First-principles data

When CuAu-ordered GaAlN2 in P-4m2 (temperature: 300, grain: 20) is calculated with Boltzmann equation in r²SCAN, the directionally averaged lattice thermal conductivity κL at room temperature from the r2SCAN phonon BTE is 145.13 W/m-K, the lattice thermal conductivity along the least conductive direction at room temperature (BTE, r2SCAN) is 118.52 W/m-K, the κL anisotropy (max/min) at room temperature from the r²SCAN phonon BTE is 1.34, the mean relative phonon linewidth at room temperature (BTE, r2SCAN) is 0.33 %, the wave-like tunneling fraction of the lattice thermal conductivity at room temperature from the Boltzmann transport equation with r2SCAN is 0.04 % and the average lattice thermal conductivity at room temperature for a grain size of 20 nm (r2SCAN) is 18.2 W/m-K.